Simulation summary

## orthorhombic Li2 O3 Th1 [Cmmm, No. 65]
r2SCAN meta-GGA results
net spin moment: 0.0 μB per atom

## orthorhombic K1 O6 Sc1 Ti2 [Pmc2₁, No. 26]
r2SCAN meta-GGA results
net spin moment: 0.0 μB per atom

## trigonal Ag4 I5 K1 [P3m1, No. 156]
HSEsol results
net spin moment: 0.0 μB per atom

## Rb2UO4 [I4/mmm]
r²SCAN+U results
net spin moment: 0.0 μB per atom

## hexagonal Mn6 Sn6 Th1 [P6/mmm, No. 191]
r²SCAN+rVV10 results
net spin moment: 0.0 μB per atom

## NbOBr2 [C2]
DFT (PBE) results
net spin moment: 0.0 μB per atom

## CsNaS [P4/nmm]
r2SCAN meta-GGA results
net spin moment: 0.0 μB per atom

## orthorhombic B6 Cr1 Gd1 Re1 [Imm2, No. 44]
r2SCAN meta-GGA results
net spin moment: 0.7 μB per atom